First-principles data

rutile HfO2(110) surface (P4_2/mnm), 6.9 Å film | revPBE (remark: doubtful: it includes the strain energy of another functional's geometry) | specific surface energy 0.62 J/m^2
KCrS2 (R-3m), (11-20) surface, 7.2 Å film | r2SCAN meta-GGA | specific surface energy 0.64 J/m^2
rock-salt CdS(001) surface, 10.8 Å film | DFT-LDA | specific surface energy 0.47 J/m^2
zinc-blende AlAs (F-43m), (110) surface, 4.1 Å film | PET-OMat-S (machine-learned potential) | specific surface energy 0.58 J/m^2
SnCuAg2(100) surface (Pmn2_1), 6.9 Å film | GGA-PBEsol | specific surface energy 0.85 J/m^2
GaIn2Sb3(100) surface (I-4m2), 4.5 Å film | PET-OMat-S+D3(BJ) (machine-learned potential) | specific surface energy 0.50 J/m^2
Ag3Au(0001) surface (P6_3/mmc), 7.0 Å film | GGA-PBEsol | specific surface energy 1.02 J/m^2
Ga2S3(11-20) surface (R-3c), 6.2 Å film | PW91 (remark: doubtful: it includes the strain energy of another functional's geometry) | specific surface energy 0.26 J/m^2
AlN (Fm-3m), (110) surface, 7.2 Å film | DFT-LDA (remark: doubtful: it includes the strain energy of another functional's geometry) | specific surface energy 3.83 J/m^2
rock-salt PbSe(110) surface (Fm-3m), 13.2 Å film | r²SCAN+rVV10 (remark: doubtful: it includes the strain energy of another functional's geometry) | specific surface energy 0.51 J/m^2
Cu2LaGe2(100) surface (I4/mmm), 4.2 Å film | GGA-PBE | specific surface energy 1.19 J/m^2
Li6AgZn (R-3m), (10-10) surface, 3.9 Å film | GGA-PBEsol | specific surface energy 0.66 J/m^2
MgGeO3(001) surface (C2/m), 17.8 Å film | rigid-ion Morse (force field) | specific surface energy 1.13 J/m^2
NiCoAs2(001) surface (Pnnm), 7.2 Å film | GGA-PBE | specific surface energy 1.01 J/m^2
AgCu2AuSn2 (I4mm), (100) surface, 6.3 Å film | PBE+D3 (remark: doubtful: it includes the strain energy of another functional's geometry) | specific surface energy 1.15 J/m^2
scheelite NbLaO4(001) surface, 11.7 Å film | GGA-PBEsol | specific surface energy 0.76 J/m^2
PtIrGeSi(100) surface (Pmn2_1), 10.8 Å film | DFT-LDA (remark: doubtful: it includes the strain energy of another functional's geometry) | specific surface energy 2.17 J/m^2
B2 AgLi(110) surface, 13.2 Å film | PET-OMat-S (machine-learned potential) | specific surface energy 0.59 J/m^2
L12 FeNi3(111) surface (Pm-3m), 4.1 Å film | GGA-PBE | specific surface energy 1.98 J/m^2
NbO2(100) surface (C2/m), 18.5 Å film | DFT-LDA (remark: doubtful: it includes the strain energy of another functional's geometry) | specific surface energy 1.71 J/m^2
W2VTiN2(100) surface (Imm2), 6.3 Å film | r²SCAN+rVV10 (remark: doubtful: it includes the strain energy of another functional's geometry) | specific surface energy 2.40 J/m^2
ZnPbSSe(10-10) surface (P6_3mc), 6.8 Å film | PET-MAD-S 1.6 (machine-learned potential) | specific surface energy 0.16 J/m^2
ZrS2(001) surface (P2_1/c), 12.4 Å film | GGA-PBEsol | specific surface energy 0.91 J/m^2
CaHF(110) surface (F-43m), 11.6 Å film | SevenNet-l3i5 (machine-learned potential) | specific surface energy 0.48 J/m^2